Computed values

* F4 K2 O1 Se1 (Cmcm): r²SCAN electron effective mass 2.54 electron masses
* Al1 La2 Mn1 O6 (R-3): PBE volume 11.7 Å³ per atom
* NiHgF3 (Pm-3m), spins alternating (111) planes: LDA density of states within about 0.4 eV of the Fermi level 0.396 states/eV per atom, largest spin moment on one atom 1.398 μB, energy relative to the ferromagnetic start -281.7 meV per Ni atom
* Ni3 Ru1 Si4 (Pm): PBE volume 12.6 Å³ per atom